Crystal  Space group  Functional  Computed minimum direct energy gap [eV]
Zn₂SSe  P4̄m2  r2SCAN0  3.646